DFT results

PBEsol run on IrO2 (P42/mnm), (001) surface, 9.5 Å film finished: surface energy γ = 2.74 J/m^2
PBE run on low cristobalite (silica), (001) surface plane, 7.1 Å thick film finished: surface energy γ = 1.88 J/m^2 [lab value: SiO2 (phase not stated): mean surface energy 0.3 J/m²]
PBEsol run on monoclinic AgGaSeTe (Cc, #9), (010) surface plane, 4.3 Å thick film finished: surface energy γ = 0.28 J/m^2
PET-OMat-S (machine-learned potential) run on trigonal Zr₂NbN₃ (P3̄m1, #164), (101̄0) surface plane, 5.5 Å thick film finished: surface energy γ = 2.18 J/m^2
PBE run on W2MoGeSi5 (Cm), (010) surface, 4.6 Å film finished: surface energy γ = 2.02 J/m^2
MACE-MPA-0 (machine-learned potential) run on orthorhombic TiSnS₄ (Imma, #74), (110) surface plane, 10.2 Å thick film finished: surface energy γ = 0.32 J/m^2
r2SCAN+rVV10+SOC run on trigonal PbCa₂F₆ (P3̄m1, #164), (101̄0) surface plane, 13.7 Å thick film (remark: doubtful: it includes the strain energy of another functional's geometry) finished: surface energy γ = 0.79 J/m^2
PBE run on rhombohedral Ga₂Al₂C₃ (R3̄m, #166), (112̄0) surface plane, 6.7 Å thick film finished: surface energy γ = 1.48 J/m^2
PBEsol run on rhombohedral AgInGe₂O₆ (R3̄, #148), (112̄0) surface plane, 7.8 Å thick film finished: surface energy γ = 0.55 J/m^2
MACE-MPA-0 (machine-learned potential) run on monoclinic GaAl₄As₅ (Cm, #8), (010) surface plane, 4.0 Å thick film finished: surface energy γ = 0.61 J/m^2
LDA run on trigonal NaLi₅P₂ (P3m1, #156), (112̄0) surface plane, 4.3 Å thick film (remark: doubtful: it includes the strain energy of another functional's geometry) finished: surface energy γ = 0.58 J/m^2
PBEsol run on K5Cl3Br2 (Immm), (100) surface, 9.0 Å film finished: surface energy γ = 0.26 J/m^2
PET-OMat-S (machine-learned potential) run on B2 WMo, (110) surface plane, 6.7 Å thick film finished: surface energy γ = 3.04 J/m^2
PBE run on tetragonal Co₂HfSi₂ (I4/mmm, #139), (100) surface plane, 7.5 Å thick film finished: surface energy γ = 2.57 J/m^2
SevenNet-l3i5+D3(BJ) (machine-learned potential) run on monoclinic AgAsO₂ (C2, #5), (001) surface plane, 12.6 Å thick film finished: surface energy γ = 0.50 J/m^2
PET-MAD-S 1.6 (machine-learned potential) run on rhombohedral Zn₅S₃Se₂ (R3m, #160), (112̄0) surface plane, 7.6 Å thick film finished: surface energy γ = 0.45 J/m^2
PBEsol run on tetragonal RuFe₂Pd (P4/mmm, #123), (110) surface plane, 4.2 Å thick film (remark: not the ground state) finished: surface energy γ = 2.15 J/m^2
WC run on Ba2TiNbS6 (P-3m1), (10-10) surface, 17.5 Å film (remark: doubtful: it includes the strain energy of another functional's geometry) finished: surface energy γ = 0.34 J/m^2
MACE-MPA-0+D3(BJ) (machine-learned potential) run on monoclinic hafnium oxide (P2₁/c, #14), (010) surface plane, 7.8 Å thick film finished: surface energy γ = 2.83 J/m^2
PBE run on orthorhombic rubidium trisulfide (Rb₂S₃) (Cmc2₁, #36), (100) surface plane, 14.7 Å thick film (remark: doubtful: it includes the strain energy of another functional's geometry) finished: surface energy γ = 0.27 J/m^2
PBEsol run on orthorhombic RbNaLi₂O₂ (Pmn2₁, #31), (100) surface plane, 6.9 Å thick film finished: surface energy γ = 0.52 J/m^2
PBEsol run on Cs2RbI3 (I4/mmm), (110) surface, 11.3 Å film finished: surface energy γ = 0.08 J/m^2
SevenNet-0 (machine-learned potential) run on orthorhombic CsCNS (Pnma, #62), (100) surface plane, 11.9 Å thick film finished: surface energy γ = 0.09 J/m^2
PBEsol run on CdAs2O6 (P-31m), (11-20) surface, 9.8 Å film finished: surface energy γ = 1.12 J/m^2